At the TASK level, O-deficient site (V_O) with added N close to the a-HfO2/a-SiO2 interface (0.8 Å into the a-SiO2 from interface 1) (remark: one site in one model; shallow levels aren't counted) shows an energetically favored charge state with the Fermi level at the top of the valence band of amorphous HfO2 of 1 e and a q(EF = E_CBM), a-HfO2 of -1 e. According to DFT-HSE06, an O vacancy with added H near the interface of amorphous HfO2 on amorphous Al2O3 (5.5 Å into the amorphous HfO2 from interface 1) (remark: one site in one model; shallow levels aren't counted; the passivant doesn't stay bonded at the defect; includes a wider rearrangement of the stack) has an energetically favored charge state with the Fermi level at the top of the valence band of amorphous HfO2 of 3 e and a q(EF = E_CBM), a-HfO2 of 1 e.